[DFT (r2SCAN)] ScNiIn [Pmma]: orbital-resolved DOS at E_F for Sc 3d (eV⁻¹ per Sc atom) = 0.97, orbital-resolved DOS at E_F for Ni 3d (eV⁻¹ per Ni atom) = 0.44, orbital-resolved DOS at E_F for In 5s (eV⁻¹ per In atom) = 0.025, orbital-resolved DOS at E_F for In 5p (eV⁻¹ per In atom) = 0.51
[DFT (r2SCAN)] tetragonal Mg-Pt compound MgPt [P4/mmm, tetragonal]: Re ε_r at 633 nm wavelength = -14, imaginary part of the dielectric function at 633 nm = 16
[DFT (r2SCAN)] kukharenkoite-(La) (Ba₂La(CO₃)₃F): avg. Bader charge (Ba) = 1.70 e, avg. Bader charge (La) = 2.31 e, avg. Bader charge (C) = 2.35 e, avg. Bader charge (O) = -1.32 e, avg. Bader charge (F) = -0.83 e
[r²SCAN+rVV10] monoclinic C₂H₃CuO₂ [P2₁/m, monoclinic]: number of electrons in occupied 2p states per O atom = 4.7, occupied O 2p band centre relative to the VBM = -6.25 eV
[DFT (r2SCAN)] La2Pd9Sn4 [P-3m1]: interband part of Im ε(ω) at a photon energy of 0.5 eV = 88, interband part of Im ε(ω) at a photon energy of 0.75 eV = 47, interband part of Im ε(ω) at a photon energy of 1 eV = 42, interband part of Im ε(ω) at a photon energy of 1.25 eV = 24, interband part of Im ε(ω) at a photon energy of 1.5 eV = 14, interband part of Im ε(ω) at a photon energy of 2 eV = 8.0
[DFT (r2SCAN)] hexagonal Sc₄GaGeC₂ [P6̄m2, hexagonal]: avg. Bader charge (Sc) = 1.66 e, avg. Bader charge (Ga) = -1.11 e, avg. Bader charge (Ge) = -1.13 e, avg. Bader charge (C) = -2.20 e
[DFT (r2SCAN)] VFe2AlB4 [Pmmm]: cell volume per atom = 8.6 A^3/atom
[DFT (r2SCAN)] orthorhombic calcium iridium germanide (CaIrGe₂) [Cmcm, orthorhombic]: density of states at the Fermi energy including spin-orbit interaction = 0.41 per eV per atom
[DFT (r2SCAN)] tetragonal Mn-Ag-Zn compound MnAg₃Zn₁₂ [P4/mmm, tetragonal]: number of electrons in occupied 3d states per Mn atom = 5.9, Mn 3d-band center vs. E_F (occupied states) = -2.79 eV, number of electrons in occupied 4d states per Ag atom = 9.8, Ag 4d-band center vs. E_F (occupied states) = -5.78 eV, number of electrons in occupied 3d states per Zn atom = 10, Zn 3d-band center vs. E_F (occupied states) = -7.92 eV
[DFT (r2SCAN)] monoclinic cobalt titanium nitride (CoTi₆N₃) [P2₁/m, monoclinic]: distance between the nearest titanium and nitrogen atoms = 2.04 Å, distance between the nearest cobalt and titanium atoms = 2.29 Å
[r²SCAN shifted to the HSE06 gap] triclinic lithium niobium oxide (Li₇Nb₈O₂₄) [P1, triclinic]: principal index of refraction at λ = 589 nm with vibration direction 32° from c = 2.23, index of refraction at 589 nm along a principal axis tilted 12° from a = 2.29, refractive index at 589 nm in a direction 15° from the b axis = 2.51
[DFT (r2SCAN)] hexagonal La-Y-Mg compound LaYMg₆ [P6̄m2, hexagonal]: avg. Bader charge (La) = 0.59 e, avg. Bader charge (Y) = 1.08 e, avg. Bader charge (Mg) = -0.28 e